Computed values

Q: What does DFT (PBEsol) give for the Nb-Mo-Ru compound Nb₃MoRu₂ (No. 65) (+1.5% equibiaxial strain in (001), other strain components zero) (remark: without LO-TO splitting)?
A: The ω_max(Γ) is 235 1/cm.

Q: What does r2SCAN meta-GGA give for Ga2Se3 (I41md) (+2.4% biaxial strain in the (001) plane) (remark: without LO-TO splitting)?
A: The ω_max(Γ) is 295 1/cm.

Q: What does SevenNet-l3i5 (machine-learned potential) give for Ba₂Sc₂P₂O (No. 139) (remark: without LO-TO splitting)?
A: The ω_max(Γ) is 425 1/cm.

Q: What does DFT (PBEsol) give for In₃Al₂P₄Sb (No. 160) (in the unit cell of In₃Ga₂P₄Sb) (remark: without LO-TO splitting)?
A: The ω_max(Γ) is 415 1/cm.

Task: estimate the MACE-MPA-0+D3(BJ) (machine-learned potential) result for Cs₄KCuO₂Se (No. 123) (remark: without LO-TO splitting).
Answer: ω_max(Γ) 621 1/cm

Q: What does DFT (PBEsol) give for K4BaSnSe2Te2 (Pm) (remark: without LO-TO splitting)?
A: The ω_max(Γ) is 228 1/cm.

Q: What does PET-OMat-S (machine-learned potential) give for the Ti-Mo-Ru compound Ti₂MoRu (No. 225) (remark: without LO-TO splitting)?
A: The ω_max(Γ) is 258 1/cm.

Task: estimate the SOGGA11 result for FeSi-type RuSi (P213) (-0.5% uniaxial strain along [110]) (remark: without LO-TO splitting).
Answer: ω_max(Γ) 438 1/cm

Q: What does r2SCAN meta-GGA give for Ba₂Au₂SnSbGe₄ (No. 38) (remark: without LO-TO splitting)?
A: The ω_max(Γ) is 189 1/cm.

Q: What does DFT (PBEsol) give for CdPbSSe (No. 156) (remark: without LO-TO splitting)?
A: The ω_max(Γ) is 280 1/cm.

Q: What does MACE-MPA-0 (machine-learned potential) give for Ag₄CuAu₃Sb₄ (silver copper gold antimonide) (No. 121) (remark: without LO-TO splitting)?
A: The ω_max(Γ) is 133 1/cm.

Task: estimate the HSE06 hybrid DFT result for Cs₃K₂AgSb₂ (cesium potassium silver antimonide) (No. 166) (remark: without LO-TO splitting).
Answer: ω_max(Γ) 174 1/cm

Q: What does r2SCAN meta-GGA give for Mg₂Cd₂HgSeTe₄ (No. 8) (remark: without LO-TO splitting)?
A: The ω_max(Γ) is 280 1/cm.

Task: estimate the HSE06+D3(BJ) result for SiSTe (R-3m) (+0.75% biaxial strain in the (0001) plane) (remark: without LO-TO splitting).
Answer: ω_max(Γ) 444 1/cm

Task: estimate the PET-OMAD-S+D3(BJ) (machine-learned potential) result for As₄S₃O (No. 1) (ε_biax = -1.5% in the (001) plane) (remark: without LO-TO splitting).
Answer: ω_max(Γ) 527 1/cm

Task: estimate the DFT (PBEsol) result for the Zr-Au-Al compound ZrAuAl (No. 216) (remark: without LO-TO splitting).
Answer: ω_max(Γ) 258 1/cm

Task: estimate the rVV10 result for Ti₂S₃Te (No. 31) (remark: without LO-TO splitting).
Answer: ω_max(Γ) 359 1/cm

Q: What does DFT (PBEsol) give for EuMn2P2 (P-3m1) (remark: without LO-TO splitting)?
A: The ω_max(Γ) is 400 1/cm.

Task: estimate the DFT (PBEsol) result for Cs2AgAs (Cmcm) (+1.5% biaxial strain in the (001) plane) (remark: without LO-TO splitting).
Answer: ω_max(Γ) 218 1/cm

Q: What does HSE06 hybrid DFT give for Pt₂SSe (No. 115) (remark: without LO-TO splitting)?
A: The ω_max(Γ) is 437 1/cm.

Task: estimate the DFT (PBEsol) result for Ca3W2N6 (I4/mmm) (remark: without LO-TO splitting).
Answer: ω_max(Γ) 923 1/cm

Task: estimate the DFT (PBEsol) result for Cu2MnSiSe4 (I-42m) (+1.6% biaxial strain in the (001) plane, other dimensions held) (remark: without LO-TO splitting).
Answer: ω_max(Γ) 376 1/cm

Task: estimate the HSE06 hybrid DFT result for AlBiO₃ (aluminum bismuth oxide) (No. 12) (ε_biax = -1% in the (001) plane) (remark: without LO-TO splitting).
Answer: ω_max(Γ) 664 1/cm

Task: estimate the r2SCAN meta-GGA result for Cu2HgTiSSe3 (Cm) (remark: without LO-TO splitting).
Answer: ω_max(Γ) 392 1/cm